MoWSe4, free-standing 2D crystal | Stillinger-Weber (force field) (remark: doubtful: the cell and its end members may not have kept one structure) | E_mix (reference: MoSe2 and WSe2 sheets of the same type) 0.323 meV atom⁻¹